Computed values

| Crystal | Space group | Theory | Calculated band gap [eV] |
|---|---|---|---|
| K$_2$CaSnI$_6$ | P2$_1$/m, No. 11 | r2SCAN | 2.64 |
| Na$_2$Hf(OH)$_6$ | R$\bar{3}$, No. 148 | r²SCAN+rVV10 | 5.31 |
| SrAgAs | P63/mmc | HSEsol | 0.40 |
| Cs4CoO4 | I-42m | PBE | 0.95 |